Relaxed structures from a DFT study of Zn at the coincidence interface of Ru(0001) with two sheets of graphene

They can include metastable forms and reference structures, such as a clean host or a free molecule. Learned potentials proposed many of the starting structures, and made any amorphous part.

A periodic cell (Ru95Zn), relaxed in r2SCAN+rVV10:
96
Lattice="10.7872 0 0 -5.3936 9.342 0 0 0 12.7525" pbc="T T T"
Zn -0.001 1.556 1.061
Ru 2.713 1.561 1.062
Ru 5.392 1.554 1.061
Ru 8.07 1.561 1.061
Ru -1.363 3.905 1.061
Ru 1.36 3.905 1.062
Ru 4.042 3.891 1.061
Ru 6.742 3.891 1.061
Ru -2.697 6.228 1.061
Ru -0.001 6.225 1.061
Ru 2.693 6.228 1.062
Ru 5.392 6.23 1.061
Ru -4.043 8.546 1.062
Ru 4.038 8.546 1.061
Ru -1.351 8.564 1.061
Ru 1.348 8.563 1.061
Ru 1.346 0.778 3.215
Ru 4.046 0.779 3.189
Ru 6.737 0.779 3.189
Ru 9.437 0.779 3.214
Ru -0.002 3.113 3.214
Ru 2.693 3.114 3.183
Ru 5.391 3.114 3.189
Ru 8.089 3.113 3.182
Ru 4.043 5.45 3.189
Ru 6.74 5.45 3.189
Ru -1.352 5.451 3.189
Ru 1.348 5.451 3.188
Ru -2.698 7.783 3.188
Ru -0.003 7.785 3.187
Ru 2.694 7.783 3.189
Ru 5.391 7.786 3.183
Ru -0.002 1.556 5.309
Ru 2.697 1.556 5.313
Ru 5.392 1.558 5.314
Ru 8.085 1.556 5.314
Ru -1.351 3.894 5.312
Ru 1.347 3.894 5.313
Ru 4.04 3.89 5.311
Ru 6.743 3.89 5.31
Ru -2.7 6.227 5.314
Ru -0.002 6.227 5.31
Ru 2.695 6.227 5.314
Ru 5.391 6.23 5.311
Ru -4.045 8.56 5.314
Ru -1.351 8.562 5.311
Ru 1.346 8.562 5.311
Ru 4.041 8.561 5.313
Ru 1.345 0.779 7.438
Ru 4.044 0.778 7.438
Ru 6.739 0.779 7.437
Ru 9.438 0.779 7.437
Ru -0.003 3.112 7.438
Ru 2.693 3.113 7.438
Ru 5.392 3.115 7.437
Ru 8.089 3.113 7.437
Ru -1.352 5.449 7.437
Ru 1.347 5.45 7.438
Ru 4.043 5.449 7.437
Ru 6.74 5.449 7.437
Ru -2.699 7.784 7.438
Ru -0.003 7.785 7.438
Ru 2.694 7.784 7.437
Ru 5.391 7.785 7.437
Ru -0.002 1.556 9.566
Ru 2.698 1.556 9.561
Ru 5.391 1.557 9.561
Ru 8.086 1.556 9.562
Ru -1.351 3.894 9.562
Ru 1.347 3.894 9.563
Ru 4.041 3.89 9.564
Ru 6.743 3.89 9.565
Ru -2.699 6.227 9.561
Ru -0.002 6.227 9.565
Ru 2.696 6.227 9.561
Ru 5.392 6.23 9.564
Ru -4.045 8.56 9.562
Ru -1.35 8.562 9.565
Ru 1.347 8.562 9.565
Ru 4.041 8.561 9.562
Ru 1.347 0.779 11.66
Ru 4.046 0.779 11.686
Ru 6.737 0.779 11.686
Ru 9.437 0.779 11.661
Ru -0.003 3.113 11.661
Ru 2.693 3.113 11.692
Ru 5.391 3.114 11.685
Ru 8.089 3.114 11.693
Ru 4.043 5.45 11.685
Ru 6.74 5.45 11.686
Ru -1.352 5.451 11.687
Ru 1.348 5.451 11.686
Ru -2.698 7.783 11.686
Ru -0.002 7.785 11.688
Ru 2.694 7.783 11.687
Ru 5.391 7.786 11.692

A periodic cell (Ru96Zn), relaxed in r2SCAN+rVV10:
97
Lattice="10.7872 0 0 -5.3936 9.342 0 0 0 12.7525" pbc="T T T"
Ru -0.02 1.56 1.062
Ru 2.67 1.562 1.065
Ru 5.359 1.56 1.062
Ru 8.063 1.556 1.083
Ru -1.364 3.9 1.077
Ru 1.326 3.888 1.067
Ru 4.012 3.888 1.065
Ru 6.702 3.9 1.078
Ru -2.725 6.226 1.08
Ru -0.029 6.212 1.077
Ru 2.67 6.217 1.062
Ru 5.368 6.211 1.077
Ru -4.059 8.568 1.077
Ru -1.39 8.567 1.078
Ru 1.32 8.562 1.082
Ru 4.019 8.561 1.082
Ru 1.334 0.772 3.18
Ru 4.003 0.772 3.181
Ru 6.713 0.778 3.177
Ru 9.412 0.778 3.177
Ru -0.026 3.128 3.182
Ru 2.67 3.113 3.179
Ru 5.364 3.128 3.181
Ru 8.062 3.122 3.197
Ru 1.309 5.44 3.182
Ru 4.03 5.44 3.181
Ru -1.381 5.451 3.193
Ru 6.72 5.451 3.193
Ru -2.725 7.777 3.193
Ru -0.036 7.78 3.196
Ru 2.668 7.783 3.176
Ru 5.373 7.78 3.196
Ru 0.024 1.584 5.219
Ru 5.314 1.586 5.218
Ru 2.67 6.169 5.219
Ru 2.669 1.559 5.301
Ru 8.064 1.579 5.282
Ru -1.376 3.896 5.313
Ru 1.325 3.889 5.302
Ru 4.015 3.89 5.302
Ru 6.715 3.897 5.313
Ru -2.724 6.226 5.334
Ru -0.033 6.224 5.312
Ru 5.372 6.223 5.312
Ru 1.301 8.549 5.281
Ru 4.038 8.55 5.282
Ru -4.067 8.559 5.312
Ru -1.381 8.559 5.313
Ru 6.497 0.899 7.224
Ru 9.627 0.9 7.228
Ru 2.668 7.538 7.229
Ru 1.335 0.789 7.441
Ru 4.002 0.788 7.44
Ru -0.011 3.12 7.44
Ru 2.669 3.113 7.443
Ru 5.349 3.12 7.44
Ru 8.062 3.098 7.443
Ru -1.375 5.447 7.443
Ru 1.323 5.432 7.44
Ru 4.014 5.431 7.439
Ru 6.713 5.447 7.443
Ru -2.725 7.785 7.442
Ru -0.016 7.791 7.443
Ru 5.355 7.79 7.443
Zn 8.06 0.003 8.506
Ru -0.039 1.549 9.569
Ru 5.379 1.548 9.568
Ru 2.67 1.555 9.569
Ru -1.378 3.909 9.571
Ru 1.32 3.893 9.569
Ru 4.019 3.892 9.568
Ru 6.717 3.909 9.572
Ru -2.724 6.226 9.568
Ru -0.044 6.22 9.57
Ru 2.669 6.24 9.569
Ru 5.382 6.22 9.57
Ru -4.058 8.552 9.571
Ru -1.39 8.551 9.571
Ru 8.066 1.804 9.786
Ru 1.107 8.437 9.784
Ru 4.232 8.44 9.782
Ru 1.325 0.781 11.698
Ru 4.013 0.781 11.699
Ru 6.694 0.789 11.73
Ru 9.432 0.789 11.73
Ru -0.022 3.116 11.699
Ru 2.669 3.114 11.677
Ru 5.36 3.115 11.699
Ru 1.321 5.443 11.699
Ru 4.018 5.443 11.698
Ru -1.38 5.451 11.71
Ru 6.717 5.45 11.709
Ru -2.724 7.781 11.71
Ru 2.669 7.76 11.73
Ru 8.062 3.172 11.794
Ru -0.079 7.755 11.792
Ru 5.416 7.754 11.792

A periodic cell (C64Ru90Zn), relaxed in r2SCAN+rVV10 with the first 45 atoms held:
155
Lattice="9.4387 2.3355 0 -6.7419 7.0064 0 -5.3935 1.557 21.6788" pbc="T T T"
C 0.652 2.34 15.32
C -6.762 7.011 15.32
C -4.403 7.597 15.32
C -5.752 7.985 15.275
C -1.706 1.754 15.358
C -3.054 2.145 15.386
C -0.696 2.728 15.373
C 3.01 2.925 15.358
C 1.661 3.314 15.373
C -3.391 3.509 15.397
C 5.372 3.507 15.397
C -4.739 3.899 15.386
C 4.023 3.898 15.386
C -5.076 5.262 15.358
C 3.686 5.261 15.397
C -6.424 5.65 15.373
C -4.065 6.236 15.373
C -8.11 7.398 15.373
C -3.393 8.57 15.373
C -1.033 4.089 15.487
C -2.381 4.481 15.474
C 1.326 4.673 15.488
C 2.339 5.649 15.474
C -2.72 5.847 15.488
C 2.005 7.013 15.487
C -2.046 8.182 15.487
C 0.319 8.764 15.488
C -1.033 9.153 15.474
C -0.021 5.062 15.56
C -0.358 6.428 15.624
C -1.71 6.819 15.56
C 0.657 7.403 15.56
Ru -3.054 1.765 18.671
Ru -7.096 4.091 18.667
Ru -4.411 4.089 18.671
Ru -1.71 4.089 18.667
Ru 1.001 4.087 18.668
Ru 3.694 4.088 18.671
Ru -8.449 6.44 18.668
Ru -5.756 6.429 18.675
Ru -3.065 6.421 18.668
Ru -0.358 6.428 18.653
Ru -7.097 8.766 18.675
Ru -4.402 8.759 18.675
Ru -1.707 8.768 18.667
Ru -0.358 0.203 1.165
Ru -1.708 2.54 1.159
Ru 0.991 2.541 1.161
Ru 3.689 2.541 1.166
Ru 6.383 2.54 1.165
Ru -3.053 4.873 1.159
Ru -0.358 4.874 1.182
Ru 2.339 4.874 1.158
Ru 5.037 4.874 1.16
Ru -4.402 7.211 1.165
Ru -1.704 7.21 1.16
Ru 0.99 7.207 1.159
Ru 3.69 7.207 1.165
Ru 0.993 0.982 3.296
Ru -3.053 3.319 3.308
Ru -0.356 3.318 3.296
Ru 2.339 3.321 3.305
Ru 5.037 3.319 3.299
Ru 7.731 3.316 3.293
Ru -4.402 5.653 3.29
Ru -1.705 5.653 3.295
Ru 0.992 5.654 3.296
Ru 3.692 5.652 3.294
Ru -3.055 7.993 3.294
Ru -0.357 7.988 3.306
Ru 2.342 7.99 3.292
Ru -1.71 2.538 5.421
Ru 0.999 2.54 5.422
Ru 3.681 2.545 5.44
Ru 6.386 2.537 5.438
Ru -3.061 4.871 5.423
Ru -0.356 4.876 5.441
Ru 2.349 4.871 5.422
Ru 5.041 4.878 5.437
Ru -7.101 7.211 5.426
Ru -4.401 7.209 5.428
Ru -1.705 7.217 5.42
Ru 0.992 7.219 5.419
Ru 3.691 7.207 5.433
Ru -0.361 3.327 7.522
Ru -1.704 5.651 7.527
Ru 0.994 5.65 7.525
Ru -5.757 7.987 7.539
Ru 2.351 7.98 7.548
Ru -1.705 0.979 7.556
Ru -3.035 3.323 7.569
Ru 2.327 3.322 7.576
Ru 5.035 3.309 7.557
Ru -4.402 5.662 7.557
Ru 3.688 5.66 7.557
Ru -3.054 7.998 7.554
Ru -0.357 7.981 7.577
Ru -1.714 2.522 9.629
Ru 0.965 2.537 9.627
Ru 3.712 2.527 9.641
Ru -5.72 4.861 9.643
Ru -3.069 4.882 9.616
Zn -0.364 4.883 9.649
Ru 2.349 4.857 9.629
Ru 5.033 4.884 9.574
Ru -7.105 7.171 9.584
Ru -1.708 7.217 9.591
Ru 1.003 7.199 9.587
Ru -4.397 7.252 9.59
Ru -0.333 9.562 9.616
C -4.478 2.533 11.802
C -5.495 6.609 11.806
C -6.868 6.996 11.821
C -4.459 7.568 11.829
C -4.823 8.953 11.843
C -1.784 1.767 11.907
C 0.575 2.365 11.935
C 2.934 2.918 11.86
C 5.297 3.486 11.852
C -5.156 5.243 11.865
C 3.588 5.256 11.896
C -9.541 7.756 11.909
C -7.181 8.379 11.864
C -2.46 9.507 11.909
C -3.453 3.509 11.997
C -6.19 4.287 11.963
C 2.567 4.299 11.959
C -3.78 4.864 12.02
C -2.103 3.125 12.113
C -7.872 6.025 12.147
C 1.9 7.005 12.22
C -3.119 7.181 12.161
C -2.117 8.149 12.203
C 0.227 8.744 12.22
C 0.243 3.701 12.331
C 1.244 4.673 12.342
C -2.781 5.828 12.295
C -1.101 4.079 12.425
C -0.777 7.777 12.42
C -1.447 5.438 12.542
C 0.912 6.03 12.483
C -0.437 6.418 12.591
Ru -4.403 2.535 20.717
Ru -1.708 2.541 20.714
Ru -5.754 4.873 20.709
Ru -3.055 4.871 20.712
Ru -0.358 4.874 20.705
Ru 2.34 4.871 20.711
Ru -9.799 7.209 20.712
Ru -7.099 7.206 20.708
Ru -4.405 7.204 20.708
Ru -1.704 7.206 20.706
Ru 0.989 7.207 20.709
Ru -5.75 9.545 20.714
Ru -3.05 9.543 20.714

A periodic cell (C64Ru90Zn), relaxed in r2SCAN+rVV10 with the first 45 atoms held:
155
Lattice="9.4387 2.3355 0 -6.7419 7.0064 0 -5.3935 1.557 21.6788" pbc="T T T"
C 0.652 2.34 15.32
C -6.762 7.011 15.32
C -4.403 7.597 15.32
C -5.752 7.985 15.275
C -1.706 1.754 15.358
C -3.054 2.145 15.386
C -0.696 2.728 15.373
C 3.01 2.925 15.358
C 1.661 3.314 15.373
C -3.391 3.509 15.397
C 5.372 3.507 15.397
C -4.739 3.899 15.386
C 4.023 3.898 15.386
C -5.076 5.262 15.358
C 3.686 5.261 15.397
C -6.424 5.65 15.373
C -4.065 6.236 15.373
C -8.11 7.398 15.373
C -3.393 8.57 15.373
C -1.033 4.089 15.487
C -2.381 4.481 15.474
C 1.326 4.673 15.488
C 2.339 5.649 15.474
C -2.72 5.847 15.488
C 2.005 7.013 15.487
C -2.046 8.182 15.487
C 0.319 8.764 15.488
C -1.033 9.153 15.474
C -0.021 5.062 15.56
C -0.358 6.428 15.624
C -1.71 6.819 15.56
C 0.657 7.403 15.56
Ru -3.054 1.765 18.671
Ru -7.096 4.091 18.667
Ru -4.411 4.089 18.671
Ru -1.71 4.089 18.667
Ru 1.001 4.087 18.668
Ru 3.694 4.088 18.671
Ru -8.449 6.44 18.668
Ru -5.756 6.429 18.675
Ru -3.065 6.421 18.668
Ru -0.358 6.428 18.653
Ru -7.097 8.766 18.675
Ru -4.402 8.759 18.675
Ru -1.707 8.768 18.667
Ru -0.35 0.2 1.161
Ru -1.701 2.537 1.155
Ru 1 2.537 1.168
Ru 3.695 2.536 1.163
Ru 6.39 2.536 1.162
Ru -3.046 4.87 1.177
Ru -0.352 4.87 1.159
Ru 2.349 4.871 1.161
Ru 5.044 4.872 1.154
Ru -4.392 7.206 1.16
Ru -1.699 7.205 1.159
Ru 1.001 7.205 1.163
Ru 3.699 7.203 1.159
Ru 1.004 0.981 3.292
Ru -3.041 3.313 3.295
Ru -0.346 3.314 3.3
Ru 2.354 3.314 3.297
Ru 5.047 3.312 3.291
Ru 7.746 3.312 3.291
Ru -4.388 5.648 3.291
Ru -1.693 5.648 3.295
Ru 1.009 5.648 3.291
Ru 3.703 5.648 3.305
Ru -3.041 7.984 3.307
Ru -0.343 7.986 3.288
Ru 2.353 7.982 3.29
Ru -1.682 2.53 5.413
Ru 1.004 2.537 5.436
Ru 3.706 2.532 5.438
Ru 6.4 2.533 5.429
Ru -3.037 4.867 5.436
Ru -0.331 4.865 5.416
Ru 2.366 4.872 5.436
Ru 5.047 4.863 5.421
Ru -7.081 7.204 5.422
Ru -4.384 7.208 5.415
Ru -1.688 7.215 5.417
Ru 1.011 7.202 5.425
Ru 3.703 7.197 5.422
Ru -1.695 0.972 7.538
Ru -3.035 3.314 7.523
Ru -4.372 5.645 7.517
Ru -1.684 5.647 7.517
Ru -5.726 7.99 7.54
Ru 2.368 7.982 7.543
Ru -0.35 3.316 7.559
Ru 2.35 3.309 7.559
Ru 5.063 3.3 7.561
Ru 1.019 5.648 7.558
Ru 3.724 5.656 7.576
Ru -3.035 7.974 7.566
Ru -0.322 7.973 7.552
Ru -7.073 7.217 9.55
Ru -1.71 2.509 9.602
Ru 0.999 2.525 9.642
Ru 3.744 2.531 9.61
Ru -5.718 4.864 9.647
Zn -3.022 4.881 9.637
Ru -0.336 4.874 9.584
Ru 2.343 4.853 9.598
Ru 5.054 4.877 9.626
Ru -4.386 7.24 9.609
Ru -1.663 7.198 9.581
Ru 1.069 7.179 9.607
Ru -0.336 9.503 9.628
C 1.704 2.153 11.842
C 2.718 3.131 11.823
C -7.057 7.218 11.752
C -3.011 0.995 11.866
C -0.655 1.595 11.858
C -1.997 2.003 11.931
C 0.359 2.572 11.936
C 4.065 2.717 11.854
C -4.676 2.758 11.932
C 5.079 3.723 11.856
C -6.38 4.499 11.897
C 2.361 4.51 11.864
C 3.393 5.472 11.883
C -8.087 6.237 11.855
C -5.691 6.816 11.892
C 1.674 7.211 11.931
C -4.674 7.775 11.937
C -0.004 8.962 11.936
C -5.349 5.453 12.025
C 0.017 3.928 12.225
C 1.02 4.895 12.186
C -1.004 7.988 12.234
C -2.343 8.366 12.17
C -2.334 3.334 12.305
C -3.678 3.717 12.295
C 0.682 6.251 12.261
C -3.347 7.393 12.259
C -4.021 5.067 12.364
C -0.658 6.637 12.441
C -1.326 4.3 12.454
C -3.018 6.044 12.491
C -1.665 5.661 12.572
Ru -4.4 2.536 20.716
Ru -1.703 2.538 20.715
Ru -5.749 4.868 20.713
Ru -3.051 4.869 20.71
Ru -0.354 4.872 20.704
Ru 2.344 4.869 20.711
Ru -9.791 7.206 20.707
Ru -7.101 7.205 20.707
Ru -4.397 7.204 20.712
Ru -1.701 7.205 20.707
Ru 0.992 7.208 20.702
Ru -5.745 9.544 20.712
Ru -3.049 9.54 20.713

A periodic cell (C64Ru90Zn), relaxed in r2SCAN+rVV10 with the first 45 atoms held:
155
Lattice="9.4387 2.3355 0 -6.7419 7.0064 0 -5.3935 1.557 21.6788" pbc="T T T"
C 0.652 2.34 15.32
C -6.762 7.011 15.32
C -4.403 7.597 15.32
C -5.752 7.985 15.275
C -1.706 1.754 15.358
C -3.054 2.145 15.386
C -0.696 2.728 15.373
C 3.01 2.925 15.358
C 1.661 3.314 15.373
C -3.391 3.509 15.397
C 5.372 3.507 15.397
C -4.739 3.899 15.386
C 4.023 3.898 15.386
C -5.076 5.262 15.358
C 3.686 5.261 15.397
C -6.424 5.65 15.373
C -4.065 6.236 15.373
C -8.11 7.398 15.373
C -3.393 8.57 15.373
C -1.033 4.089 15.487
C -2.381 4.481 15.474
C 1.326 4.673 15.488
C 2.339 5.649 15.474
C -2.72 5.847 15.488
C 2.005 7.013 15.487
C -2.046 8.182 15.487
C 0.319 8.764 15.488
C -1.033 9.153 15.474
C -0.021 5.062 15.56
C -0.358 6.428 15.624
C -1.71 6.819 15.56
C 0.657 7.403 15.56
Ru -3.054 1.765 18.671
Ru -7.096 4.091 18.667
Ru -4.411 4.089 18.671
Ru -1.71 4.089 18.667
Ru 1.001 4.087 18.668
Ru 3.694 4.088 18.671
Ru -8.449 6.44 18.668
Ru -5.756 6.429 18.675
Ru -3.065 6.421 18.668
Ru -0.358 6.428 18.653
Ru -7.097 8.766 18.675
Ru -4.402 8.759 18.675
Ru -1.707 8.768 18.667
Ru -0.354 0.2 1.157
Ru -1.703 2.535 1.176
Ru 0.993 2.535 1.158
Ru 3.694 2.536 1.159
Ru 6.388 2.537 1.155
Ru -3.049 4.869 1.155
Ru -0.355 4.869 1.156
Ru 2.346 4.87 1.159
Ru 5.043 4.869 1.153
Ru -4.397 7.207 1.166
Ru -1.702 7.206 1.163
Ru 0.994 7.205 1.162
Ru 3.693 7.205 1.157
Ru 0.997 0.978 3.298
Ru -3.047 3.312 3.289
Ru -0.35 3.312 3.292
Ru 2.35 3.311 3.288
Ru 5.045 3.312 3.302
Ru 7.74 3.312 3.292
Ru -1.699 5.647 3.302
Ru 1 5.649 3.285
Ru 3.695 5.646 3.286
Ru -4.396 5.651 3.288
Ru -3.046 7.984 3.295
Ru -0.352 7.981 3.287
Ru 2.347 7.981 3.289
Ru -1.697 2.532 5.433
Ru 1.009 2.527 5.413
Ru 3.704 2.536 5.431
Ru 6.388 2.527 5.417
Ru -3.044 4.872 5.412
Ru -0.348 4.877 5.413
Ru 2.351 4.864 5.421
Ru 5.041 4.862 5.417
Ru -7.083 7.201 5.41
Ru -4.399 7.206 5.433
Ru -1.695 7.2 5.433
Ru 0.998 7.203 5.423
Ru 3.699 7.201 5.419
Ru -1.699 0.979 7.517
Ru -3.036 3.309 7.516
Ru -0.343 3.306 7.514
Ru 2.351 3.313 7.55
Ru 1.015 5.636 7.544
Ru 3.703 5.648 7.542
Ru -4.388 5.652 7.539
Ru -3.048 7.974 7.549
Ru 2.342 7.974 7.53
Ru 5.067 3.316 7.564
Ru -1.696 5.638 7.567
Ru -5.752 7.985 7.557
Ru -0.341 7.972 7.558
Zn -1.691 2.544 9.629
Ru 1.01 2.522 9.603
Ru 3.688 2.526 9.57
Ru 2.401 4.846 9.605
Ru -5.731 4.888 9.556
Ru -3.044 4.893 9.599
Ru -0.331 4.855 9.568
Ru 5.042 4.865 9.616
Ru -7.118 7.181 9.593
Ru -4.393 7.191 9.637
Ru -1.659 7.209 9.612
Ru 1.002 7.155 9.612
Ru -0.35 9.544 9.634
C -5.719 5.028 11.771
C -6.069 6.411 11.82
C 2.685 6.394 11.828
C -2.692 7.948 11.822
C -3.043 9.33 11.806
C 4.73 3.293 11.89
C 4.4 4.653 11.915
C 3.015 5.031 11.887
C -7.412 6.824 11.892
C 1.322 6.781 11.899
C -3.706 6.967 11.859
C -5.054 7.387 11.865
C -1.349 7.539 11.883
C 1.012 8.156 11.856
C -0.336 8.55 11.867
C 2.342 2.713 12.027
C -4.361 4.632 12.001
C -0.651 9.917 11.969
C -4.022 3.275 12.126
C 2.003 4.073 12.119
C -3.352 5.594 12.055
C -5.41 8.76 12.058
C 0.323 5.813 12.229
C -1.017 6.193 12.228
C -2.348 1.534 12.31
C -2.021 5.221 12.345
C -7.748 8.16 12.273
C -0.002 2.123 12.352
C -2.692 2.886 12.414
C 0.666 4.457 12.353
C -0.336 3.48 12.507
C -1.688 3.864 12.521
Ru -4.4 2.535 20.716
Ru -1.705 2.537 20.711
Ru -5.754 4.866 20.708
Ru -3.052 4.869 20.711
Ru -0.356 4.872 20.706
Ru 2.342 4.873 20.706
Ru -9.796 7.209 20.709
Ru -7.1 7.207 20.712
Ru -4.399 7.204 20.71
Ru -1.704 7.204 20.705
Ru 0.993 7.203 20.701
Ru -5.748 9.542 20.708
Ru -3.05 9.539 20.712

A periodic cell (C64Ru90Zn), relaxed in r2SCAN+rVV10 with the first 45 atoms held:
155
Lattice="9.4387 2.3355 0 -6.7419 7.0064 0 -5.3935 1.557 21.6788" pbc="T T T"
C 0.652 2.34 15.32
C -6.762 7.011 15.32
C -4.403 7.597 15.32
C -5.752 7.985 15.275
C -1.706 1.754 15.358
C -3.054 2.145 15.386
C -0.696 2.728 15.373
C 3.01 2.925 15.358
C 1.661 3.314 15.373
C -3.391 3.509 15.397
C 5.372 3.507 15.397
C -4.739 3.899 15.386
C 4.023 3.898 15.386
C -5.076 5.262 15.358
C 3.686 5.261 15.397
C -6.424 5.65 15.373
C -4.065 6.236 15.373
C -8.11 7.398 15.373
C -3.393 8.57 15.373
C -1.033 4.089 15.487
C -2.381 4.481 15.474
C 1.326 4.673 15.488
C 2.339 5.649 15.474
C -2.72 5.847 15.488
C 2.005 7.013 15.487
C -2.046 8.182 15.487
C 0.319 8.764 15.488
C -1.033 9.153 15.474
C -0.021 5.062 15.56
C -0.358 6.428 15.624
C -1.71 6.819 15.56
C 0.657 7.403 15.56
Ru -3.054 1.765 18.671
Ru -7.096 4.091 18.667
Ru -4.411 4.089 18.671
Ru -1.71 4.089 18.667
Ru 1.001 4.087 18.668
Ru 3.694 4.088 18.671
Ru -8.449 6.44 18.668
Ru -5.756 6.429 18.675
Ru -3.065 6.421 18.668
Ru -0.358 6.428 18.653
Ru -7.097 8.766 18.675
Ru -4.402 8.759 18.675
Ru -1.707 8.768 18.667
Ru -0.362 0.206 1.178
Ru -1.71 2.542 1.155
Ru 0.985 2.542 1.159
Ru 3.685 2.543 1.162
Ru 6.381 2.542 1.155
Ru -3.059 4.877 1.164
Ru -0.362 4.878 1.163
Ru 2.335 4.878 1.159
Ru 5.032 4.879 1.154
Ru -4.407 7.212 1.156
Ru -1.709 7.214 1.163
Ru 0.988 7.213 1.158
Ru 3.685 7.213 1.157
Ru 0.985 0.988 3.294
Ru -3.062 3.325 3.29
Ru -0.366 3.322 3.302
Ru 2.336 3.326 3.286
Ru 5.029 3.326 3.29
Ru 7.725 3.322 3.29
Ru -4.407 5.659 3.3
Ru -1.712 5.66 3.291
Ru 0.984 5.655 3.292
Ru 3.684 5.656 3.292
Ru -3.057 7.996 3.292
Ru -0.363 7.996 3.301
Ru 2.335 7.993 3.291
Ru 6.368 2.545 5.417
Ru -1.716 2.555 5.415
Ru 0.981 2.556 5.41
Ru 3.681 2.55 5.432
Ru -3.066 4.885 5.436
Ru -0.369 4.876 5.428
Ru 2.334 4.88 5.425
Ru 5.032 4.884 5.434
Ru -7.111 7.22 5.429
Ru -4.406 7.214 5.411
Ru -1.711 7.221 5.428
Ru 0.974 7.214 5.411
Ru 3.692 7.211 5.416
Ru -1.715 0.988 7.508
Ru 2.325 3.32 7.544
Ru -5.767 7.998 7.495
Ru -3.056 8.001 7.539
Ru 2.331 7.988 7.493
Ru -3.057 3.342 7.56
Ru -0.364 3.316 7.57
Ru 5.027 3.33 7.56
Ru -4.418 5.665 7.56
Ru -1.715 5.672 7.559
Ru 0.979 5.652 7.559
Ru 3.669 5.659 7.565
Ru -0.363 8.008 7.572
Ru 0.942 2.517 9.623
Ru 3.69 2.55 9.638
Ru -1.71 2.571 9.611
Ru -5.759 4.865 9.616
Ru -3.08 4.883 9.641
Ru -0.359 4.908 9.578
Ru 2.297 4.858 9.593
Ru 5.026 4.891 9.589
Zn -7.11 7.186 9.589
Ru -4.416 7.235 9.573
Ru 0.988 7.191 9.568
Ru -1.713 7.257 9.613
Ru -0.34 9.572 9.629
C -4.33 2.298 11.834
C 3.098 2.699 11.849
C -3.299 3.263 11.84
C 5.475 3.251 11.846
C -4.328 7.34 11.819
C -2.293 9.284 11.826
C -1.932 2.874 11.92
C -3.644 4.631 11.874
C -2.955 6.949 11.925
C -4.666 8.721 11.855
C 0.736 2.109 12.016
C -5.022 5.018 12.006
C -2.614 5.588 12.011
C -9.367 7.523 12.028
C -1.934 7.905 11.978
C -1.608 1.505 12.069
C 2.754 4.066 12.108
C 3.761 5.027 12.097
C -5.352 6.378 12.063
C 0.412 3.474 12.229
C -0.931 3.855 12.195
C -6.018 4.05 12.235
C -7.014 8.129 12.195
C 1.418 4.445 12.344
C -1.272 5.207 12.27
C -6.681 6.774 12.292
C -0.609 7.535 12.329
C 0.399 8.509 12.328
C -7.692 5.801 12.438
C 1.076 5.797 12.528
C -0.276 6.18 12.479
C 2.084 6.772 12.468
Ru -4.407 2.537 20.713
Ru -1.707 2.542 20.711
Ru -5.756 4.872 20.714
Ru -3.056 4.872 20.709
Ru -0.361 4.875 20.705
Ru 2.341 4.872 20.706
Ru -9.799 7.209 20.711
Ru -7.104 7.21 20.708
Ru -4.405 7.205 20.711
Ru -1.706 7.206 20.706
Ru 0.986 7.21 20.705
Ru -5.752 9.546 20.712
Ru -3.054 9.546 20.708
